Calculated properties

Hf(N(CH3)2)3* → Hf(N(CH3)2)2* + N(CH3)2* on the Hf/N-terminated HfN(100) surface | optB88-vdW//rev-vdW-DF2 (remark: this method puts whole depositions too far uphill) | reaction energy with each species adsorbed separately: 0.07 eV
OH* → H* + O* on Rh(100) | r²SCAN+rVV10//rev-vdW-DF2 (remark: not checked against measurements) | reaction energy with each species adsorbed separately: -0.03 eV
Pt(PF3)* → Pt* + PF3* on the Si-terminated PtSi(011) surface (b < a < c setting) with 10.1 Si nm⁻² preadsorbed, 1.58 nm² cell | optB88-vdW//rev-vdW-DF2 (remark: this method puts whole depositions too far uphill; the surface itself rearranges) | reaction energy with each species adsorbed separately: 0.75 eV
otherwise adsorbate-free Si(001)-2×1 at −3.0% in-plane strain, reaction SiH2Cl* → SiH2* + Cl* (decomposition of an adsorbed fragment; the group's Cl moves to a surface Si atom that is three or more bonds from its site, and its Si atom bonds to a surface Si atom that is two bonds from its site) at the two atoms of one dimer (Si-SiH2Cl and Si-Cl), 2.22 nm² cell | rev-vdW-DF2//r²SCAN+rVV10 (remark: not checked against measurements; a state with two lone dangling bonds may have a lower, spin-polarized form; the reference surface relaxed to a lower form) | ΔrE: -0.20 eV
the reaction SiH3Cl* → SiH3* + Cl* on Si-terminated tetragonal MoSi2(112) precovered with 6.5 Br per nm², 1.24 nm² cell | r²SCAN+rVV10//rev-vdW-DF2 (remark: not checked against measurements; the surface itself rearranges; the layer rearranges into a higher form than its reference, and a lower one may exist; the layer has a lower arrangement that the search missed) | reaction energy with each species adsorbed separately: 0.08 eV
reaction Zr(CH3CH(CH2)CH3)Cp2Cl* → Zr(CH3C(CH2)CH3)Cp2Cl* + H* on Al-terminated D023-ZrAl3(110) | rev-vdW-DF2 (remark: this method puts whole depositions too far uphill) | reaction energy with each species adsorbed separately: 0.02 eV
the reaction H2O* → OH* + H* on Mo(321) precovered with 3.0 (CH3)3CN per nm², 1.67 nm² cell | RPBE//rev-vdW-DF2 (remark: not checked against measurements; the layer rearranges into a lower form than its reference; the layer has a lower arrangement that the search missed; the search may have missed a lower arrangement of the layer) | reaction energy with each species adsorbed separately: -1.66 eV
SiH3Cl* → SiH3* + Cl* on Si-terminated HfSi(210) (b < c < a) | optB88-vdW//rev-vdW-DF2 (remark: not checked against measurements) | reaction energy with each species adsorbed separately: -0.48 eV
surface reaction Al(CH3)F2_ads → AlF2_ads + CH3_ads at the Al/Ru-terminated (110) surface of RuAl | r²SCAN+rVV10//rev-vdW-DF2 (remark: this method puts whole depositions too far uphill; the slab's lower magnetic state isn't used) | reaction energy with each species adsorbed separately: -0.07 eV
α-Al2O3(0001), hydroxylated, 15.3 bridging OH groups/nm², reaction O-H* + O-AlMe2* → (O)2AlMe* + CH4 (later ligand exchange; following O-H* + AlMe3 → O-AlMe2* + CH4; the grafted Al is bonded to one O and one OH of the surface), 1.37 nm² cell | rev-vdW-DF2//r²SCAN+rVV10 (remark: not checked against measurements) | energy change of reaction to the separated products at the most favorable site identified: -1.57 eV
unpassivated Al(111) surface, reaction WF5* → WF4* + F* (further dissociation; following WF6 → WF5* + F*; the grafted W is bonded to four Al of the surface), 1.10 nm² cell | RPBE//r²SCAN+rVV10 (remark: not checked against measurements; the initial surface has a lower form; the starting surface has a lower form) | ΔrE: -0.40 eV
dissociation step *CH3N(C)CH2CN(CH)CH3 → *CH3N(C)CH2CNCH3 + *CH on the (0001) facet of Co | RPBE//rev-vdW-DF2 (remark: not checked against measurements) | reaction energy with each species adsorbed separately: -0.94 eV